Simulation summary

| Compound | Symmetry | Case | Functional | Result | measured |
|---|---|---|---|---|---|
| iridium platinum silicide IrPtSi2 | P2_1/m, no. 11 | (010) facet, 8.9 Å thick film | DFT (PBE) | average nearest-neighbor distance 2.375 Å; z_max − z_min of the slab's atomic positions 7.086 Å; shortest interatomic contact 2.321 Å | - |
| stishovite (SiO2) | P42/mnm | (100) surface, 10.6 Å film | HSE06@PBE | conduction band minimum below the vacuum level 3.4 eV | SiO2 (amorphous): electron affinity 0.9 eV (300 K, approximate) |
| SiGe7 | P3m1 | In substituting for Si, 1 in 4 | DFT (PBEsol) | ΔE_sub 0.6 eV | - |
| indium gallium aluminum arsenide InGaAlAs3 | P1, no. 1 | Ge incorporated on the Al sublattice (site 1 of 2), 1/4 substitution | DFT-LDA | calculated occupied-unoccupied gap 0.000 eV | - |
| ScGaN2 | R-3m | Al substituting for Ga, under +1% of biaxial strain in the (0001) plane ({111} on the underlying cubic axes), 1 in 7 | DFT (PBE) | a-axis length 3.173 Å; unit-cell parameter c 14.84 Å; mean distance between the dopant and its 6 nearest neighbours 2.139 Å; relative change in volume per atom -0.273 % | - |
| CoCl2 | - | neutral Cl vacancy in a sheet, 36-atom cell, Cl-rich | DFT (PBE) | E_form 1.8 eV | - |
| ferroelectric lithium tantalate(11-20) surface | R3c, no. 161 | 10.4 Å thick film | DFT (PBE) | average nearest-neighbor distance 1.906 Å; z_max − z_min of the slab's atomic positions 9.834 Å; shortest interatomic contact 1.804 Å | - |
| vanadium cobalt silicide VCoSi | Pnma, no. 62 | (010) facet, 7.1 Å thick film | DFT-LDA | electron work function 5.0 eV | - |